rev-vdW-DF2 run on scission of AlHF* into AlH* and F* on γ-TiAl(110) terminated by Al (remark: this method missed its lab check) finished: Ea from the adsorbed reactant = 0.47 eV
PBEsol on rescaled r2SCAN geometries run on titanium nitride TiN (space group Fm-3m, #225), O trapped at a vacancy of Ti, O neighboring 3 Ti and 4 N, vacancy creation included, reference states: O2(g) for added O, elemental titanium for removed Ti (remark: not checked against measurements) finished: heat of solution without zero-point correction = 5.00 eV, ZPE-corrected solution energy (ZPE from r2SCAN) = 5.06 eV
rev-vdW-DF2 run on ligand dissociation step Ir(hfac)(CO)2(a) → Ir(CO)2(a) + hfac(a) at the (211) face of Ir, hfac: hexafluoroacetylacetonate (remark: this method puts whole depositions too far uphill) finished: reaction energy E_rxn, non-interacting separate adsorbates = -0.79 eV
LAK on r2SCAN geometries run on amorphous InGaZnO4 cooled from the melt at 270 K/ps, Zn atom (bonded to 4 O; 1.85 Å from the defect) at an O vacancy (charge +2; the missing O was bonded to 1 In and 2 Zn; nearest metals Zn at 1.9 Å, Zn at 2.3 Å, In at 2.4 Å, Zn at 3.3 Å and In at 3.3 Å) (remark: such values missed their lab check; a learned potential made the glass) finished: ⁶⁷Zn C_Q = 34.6 MHz
HSE06 (relaxed in HSE06) run on F occupying the oxygen site in amorphous 1:1:2 In-Ga-Zn oxide, O site originally coordinated by two Ga at 1.84 and 1.88 Å and one Zn at 1.97 Å (remark: a learned potential made the glass; not checked against measurements; one site in one model; includes a lasting rearrangement of the glass) finished: (1+/1-) charge transition level below the CBM = -0.80 eV
r²SCAN run on cubic In2O3, Mg-F pair (Mg(In)–F(O)), charge 0, on the In site with 6 O at 2.18 Å, atom: Mg with 5 O at 2.06 to 2.14 Å and 1 F at 2.17 Å, part of the defect finished: ground-state partial charge on magnesium from Bader analysis = 1.70 e
r2SCAN on r2SCAN+rVV10 geometries run on bare AlN(10-10), C atom (in C2H3O2; bonded to 2 O and C) of reacted acetic acid (split into C2H3O2 (on Al) and H (on N)), coverage 1.08 per nm² (remark: other products may be lower) finished: initial-state Bader charge of C (no core hole) = 1.63 e
DD-r2SCAN run on diamond cubic Si (space group Fd-3m), Pd on Si's site, net spin 1 μB at charge +1 and 0 μB at charge 0 (remark: the spin is unsure) finished: (1+/0) charge transition level above the VBM = 0.35 eV, (1+/0) charge transition level below the CBM = 0.80 eV [observed: Si (Fd-3m): defect level above the valence band = 0.3 eV (for Pd, donor, substitutional, activation energy), defect level above the valence band = 0.33 eV (for Pd, donor, +/0)]
transition-state theory on r2SCAN+rVV10 run on a-SiO2 with a surface OH coverage of 4.1 per nm², reaction O-H* + Ta(NMe2)5 → O-Ta(NMe2)4* + HNMe2 (Ta(NMe2)5 = pentakis(dimethylamido)tantalum), surface cell area 1.45 nm², p = 10 Pa (remark: this method missed its lab check on sticking probabilities; a lower path may exist; one patch of a glass that a learned potential made; the slab has a lower form) finished: log10 of the frequency factor for reaction of the adsorbed molecule in s⁻¹ at 250 °C = 12.9, log10 of the surface reaction rate constant relative to the adsorbed state, k in s⁻¹, T = 250 °C = 13.0, log10 of the reverse rate constant in s⁻¹ at 250 °C = 9.3, log10 of the reactive sticking coefficient at 250 °C = 0.0
rev-vdW-DF2 run on MoF6 adsorbate on the Si termination of hexagonal MoSi2(10-11) (remark: this method missed its lab check on binding energies; the surface itself rearranges) finished: ΔG_ads (harmonic approximation, 200 °C, 10 Pa) = -0.70 eV, ΔG_ads (harmonic approximation, 300 °C, 10 Pa) = -0.47 eV, ΔG_ads (harmonic approximation, 400 °C, 10 Pa) = -0.25 eV
r2SCAN + spin-orbit coupling run on half-Heusler MgAuSn (space group F-43m) (remark: not checked against measurements) finished: λ = 0.321, transport EPC constant λtr = 0.302, Allen-Dynes logarithmic average phonon frequency = 12.3 meV
RPBE on r2SCAN+rVV10 geometries run on one W atom on free-standing graphene with a divacancy whose 4 rim atoms are each terminated by one H (remark: the same calculation in r2SCAN+rVV10 missed its lab check) finished: saddle-point energy for permeation relative to the free atom = 0.55 eV, energy change from an adatom on the pristine sheet to the transition state for crossing the sheet = 0.60 eV
r2SCAN+rVV10 run on P42/nmc Hf0.5Zr0.5O2 containing 6.25 cation% Gd, 6.25 cation% Ga and compensating vacancies on 3.12% of O sites, unstressed, disorder represented by a single Hf14Zr14Gd2Ga2O62 quasirandom cell (remark: not checked against measurements) finished: isotropic aggregate bulk modulus, (KV + KR)/2 = 212 GPa, VRH shear modulus = 69 GPa
rev-vdW-DF2//r2SCAN+rVV10 run on amorphous MoO3 with 4.1 OH per nm² (a model of molybdenum's native oxide), HfCl4 adsorbed on a full inhibitor layer of 3-hexyne (bound by hexyne + H* → C6H11*; 2.7 per nm²), less one molecule per cell,, 1.46 nm² cell (remark: not checked against measurements; one patch of a glass that a learned potential made) finished: ΔE_ads for the molecularly adsorbed state (negative = stable) = -0.86 eV
HSE06-D3(BJ)//r2SCAN+rVV10 run on chlorinated monoclinic HfO2(-111), with 2.3 terminal Cl and 6.9 bridging Cl per nm², etch step *HfCl2 + *O + HF(g) + HF(g) → *HfCl2-F + *O-H + HF(g) (HF splitting its H-F bond over HfCl2 and O, with a second HF as the proton's relay), at a site where one Hf atom starts bonded to O at 1.98, O at 2.03, O at 2.06, O at 2.17, O at 2.31, Cl at 2.42, Cl at 2.73 Å, 1.31 nm² cell (remark: not checked against measurements; a better way to the gas may need less; includes the strain of a crowded layer) finished: energy to desorb the gaseous product = 0.59 eV
r²SCAN run on amorphous multicomponent oxide with In, Ga and Zn cations in a mole ratio of 3:1:1, O atom (bonded to 2 In, 1 Ga and 1 Zn; 2.96 Å from the defect) at an O vacancy holding one H (charge -1; as H on metal; the missing O was bonded to 2 In and 1 Zn; nearest metals Ga at 1.1 Å, Zn at 1.8 Å, Zn at 2.0 Å, In at 3.3 Å and Zn at 3.4 Å) (remark: not checked against measurements; a learned potential made the glass; it may ionize in a larger cell; metals trap two of the electrons, and in HSE06 such forms are almost never as stable as charge +1; without the cell's charged background, about 0.2 eV higher per unit of positive charge; with the core hole its sign may differ) finished: initial-state O 1s binding energy relative to the average for oxygen in the defect-free film = 0.21 eV, initial-state O 1s core-level binding energy shift relative to the same atom in the defect-free structure = -0.09 eV
HSE run on 4H-SiC (space group P63mc), vacancy of C, on the quasi-cubic site of C, net spin 0 μB at charge 0 and 1 μB at charge -1 (remark: one charge is never the lowest (negative U)) finished: mass-weighted atomic displacement between the relaxed 0 and -1 charge states = 2.25 amu^½ Å, ΔR_max between charge states 0 and -1 = 0.24 angstrom
ωB97M-V//ωB97X-D3(BJ) run on gas-phase dissociative ionization e⁻ + Nb(NtBu)F2 → NbF2 + NtBu⁺ (rearranged) + 2 e⁻ (remark: not checked against measurements) finished: thermodynamic threshold energy at 0 K = 11.09 eV
scalar-relativistic Hartree-Fock run on Zr–Pt pair (neutral atoms, isolated), lowest-lying state found, central collision (b = 0), energy in the centre-of-mass frame (remark: not checked against measurements; lacks spin-orbit coupling, which matters here) finished: distance of closest approach at 1 eV = 1.878 angstrom, distance of closest approach at 3 eV = 1.812 angstrom, distance of closest approach at 10 eV = 1.639 angstrom, distance of closest approach at 30 eV = 1.432 angstrom, distance of closest approach at 100 eV = 1.182 angstrom
ωB97X-D3(BJ) run on gaseous Co(SiCl3)(CO)⁻, doublet, anion of: carbonyl(trichlorosilyl)cobalt finished: d(Co–Si) = 2.349 angstrom, d(Co–C) = 1.712 angstrom, carbon–cobalt–silicon angle = 179 °
r2SCAN with semicore states run on amorphous multicomponent oxide with In, Ga and Zn cations in a mole ratio of 2:1:2, Zn atom (bonded to 4 O at 1.92 to 2.05 Å), quenched structure 1, no defects (remark: such values missed their lab check; a learned potential made the glass) finished: ⁶⁷Zn C_Q = 20.2 MHz
HSE06-D3(BJ)//r2SCAN+rVV10 run on amorphous Al2O3 (7.2 F nm⁻²), reaction Al* + 3 F* + 2 Sn(acac)2(g) → Al vacancy + AlF(acac)2(g) + 2 SnF(acac)(g) at a top Al atom (originally bonded to 2 O and 2 F), 1.11 nm² slab cell (remark: r2SCAN+rVV10 missed its lab check on which materials etch; one patch of a glass that a learned potential made; the surface is metastable, as it has a lower form) finished: overall energy of reaction per atom etched = 1.66 eV
B2GP-PLYP-D3(BJ)//ωB97X-D3(BJ) run on gas-phase ion-pair formation e⁻ + tBuBr → CH3CBrCH3⁺ + CH3⁻ + e⁻, parent molecule: tert-butyl bromide (remark: not checked against measurements) finished: thermodynamic threshold energy at 0 K = 10.84 eV
HSE run on cubic diamond (C), K(i) migration, path: the lowest for long-range travel, charge +1 (remark: a doubtful electronic state; the same calculation in r2SCAN missed its lab check) finished: lowest principal component of the activation elastic dipole tensor, transition state minus the orientation average of the ground state (positive if the crystal expands) = -31.8 eV, middle eigenvalue of ΔP = P_saddle − ⟨P_ground state⟩, with ⟨ ⟩ the average over orientations (positive for lattice expansion) = -26.1 eV, largest eigenvalue of ΔPij = Pij(saddle) − ⟨Pij(ground state)⟩ averaged over orientations (positive for lattice expansion) = 74.9 eV
rev-vdW-DF2 run on unmodified molybdenum (110), ordered monolayer of the alkyne C20H38 (R-C≡CH → RCC* + ½ H2, R = octadecyl), 4.09 molecules per square nanometre, with 2 in the computational cell (remark: this kind of calculation missed its lab check; such tilts were far too large) finished: mean θ_tilt (tail axis to surface normal) = 41.5 °
r2SCAN molecular dynamics run on Ge (space group Fd-3m, #227), recoiling Ge atom, [-1 0.19 0] recoil in a 144-atom cell at 0 K, 4-fold Ge coordination, launched 47° from the vector to a bonded neighbour, initial line of flight passing 1.5 Å from the Ge atom 4.5 Å ahead (remark: not checked against measurements; from the kinematics of one head-on collision with a free atom) finished: minimum incident Xe ion energy to transfer the threshold displacement energy (any surviving defect) = 21.5 eV, threshold electron energy for any lasting knock-on damage = 452 keV
rev-vdW-DF2 run on NO adlayer on the Si-terminated C54 TiSi2(111) surface, slab cell with a surface area of 1.36 nm² (remark: not checked against measurements; the surface itself rearranges; at best metastable in rev-vdW-DF2; lies above a mixture of thinner and denser layers in rev-vdW-DF2) finished: E_ads per adsorbate at 7.3 nm⁻² (average, negative = bound) = -2.24 eV
r2SCAN on HSE06 geometries run on beta-Si3N4, H-C pair (H(i)–C(Si)), charge 0, spin 1/2, about Cs symmetry, nucleus: H with 1 N at 1.00 Å, part of the defect, 1.88 Å from the atom with the most spin (remark: this charge is never the stable one) finished: A_iso(¹H) = 0.62 MHz, axial component b of the ¹H hyperfine tensor (with A∥ = a + 2b) = 8.34 MHz, net unpaired spin inside the atomic Voronoi polyhedron = 0.015 electrons
HSE run on monoclinic ZrO2, Co substituting for Zr (Co(Zr)), minimum-energy configuration at every charge state (remark: not checked against measurements) finished: (0/1-) charge transition level above the VBM = 0.89 eV, pressure dependence of the (0/-1) level above EV, d(ET − EV)/dP = -6 meV/GPa, pressure derivative of the (0/-1) level depth below the conduction-band minimum = 2 meV/GPa
r2SCAN+rVV10//rev-vdW-DF2 run on reaction Ru(EtCp)(dmpd)* → Ru(EtCp)* + dmpd* on Ru(0001) precovered with 0.6 dmpd per nm², 1.59 nm² cell, dmpd: 2,4-dimethylpentadienyl (remark: the same calculation in rev-vdW-DF2 missed its lab check on clean surfaces' barriers; the path may rise further; any barrier to entering the layer is left out; only an estimate, as no saddle converged; further bonds break past the saddle) finished: apparent activation energy relative to the gas-phase reactant = -0.69 eV
r2SCAN+rVV10 run on bare Pt(111) slab, inhibitor layer of pyridine (bound by pyridine → C5H4N* + ½ H2), in-plane cell area 1.67 nm² (remark: this method missed its lab check on layers' densities and losses) finished: stepwise reaction energy per added molecule for a coverage increase from 3.6 to 4.2 molecules/nm² = -1.02 eV, stepwise reaction energy per added molecule for a coverage increase from 4.2 to 4.8 molecules/nm² = -0.31 eV
ωB97M-V//ωB97X-D3(BJ) run on metathesis reaction WOCl4 + SiH2I2 → WOCl3I + SiH2ClI in the gas phase (remark: not checked against measurements) finished: enthalpy change of the reaction at 298 K = -3.4 kJ/mol, ΔGr at 1 bar and 100 °C = -10.0 kJ/mol, ΔGr at 1 bar and 200 °C = -11.8 kJ/mol, ΔGr at 1 bar and 300 °C = -13.5 kJ/mol, ΔGr at 1 bar and 400 °C = -15.3 kJ/mol